Simulation summary

crystal  system  method  remark  energy of the heaped or upright form less the flat-lying form [eV]
a 6-atom Cu cluster on TiN(111), with a full layer of O in the places of the next N, and H on one O in three  unreacted with the surface  RPBE  the same calculation in r2SCAN+rVV10 missed its lab check; rests on an intact structure that is metastable against reacting with the surface; an idealized termination; the flat form isn't level  -0.49
Nb4/Ru(0001)  unreacted with the surface  DFT-PBEsol  the same calculation in r2SCAN+rVV10 missed its lab check  1.66
Ti_4 cluster on α-cristobalite SiO<sub>2</sub>(101) with 4.9 single silanols per nm²  unreacted with the surface  HSE06+D3(BJ)//r2SCAN+rVV10  the same calculation in r2SCAN+rVV10 missed its lab check; may include a change of the surface itself; rests on an intact structure that is metastable against reacting with the surface; the flat form isn't level  -0.23
Ir_2/h-BN monolayer  unreacted with the surface  r2SCAN+rVV10  this method missed its lab check  -0.47
a 4-atom Ru cluster on bare α-MoO3(010)  unreacted with the surface  r2SCAN+rVV10  this method missed its lab check; an atom lies within the surface  0.94
Pt3 cluster adsorbed on monolayer WSe<sub>2</sub>  unreacted with the surface  rev-vdW-DF2  the same calculation in r2SCAN+rVV10 missed its lab check; the program warned about an electronic state  -0.75
adsorbed ruthenium cluster of 3 atoms on clean α-Al<sub>2</sub>O<sub>3</sub>(0001)  unreacted with the surface  r2SCAN+rVV10  this method missed its lab check; the flat form isn't level  0.23
a 4-atom Sb cluster on Mo(110)  unreacted with the surface  DFT-PBEsol  the same calculation in r2SCAN+rVV10 missed its lab check; a much lower form may have been missed  4.54